Simulation summary

Crystal; Space group; Case; Method; Remark; Binding energy of the complex (positive if association is favoured) [eV]
hexagonal Ru; P63/mmc; O_i–S_Ru defect pair, supercell of 96 sites, d_pair = 3.34 Å, no host neighbors in common, CN(O–Ru) = 4; r2SCAN; "not checked against measurements; the interaction reaches far, so further shells and periodic images may matter"; 0.348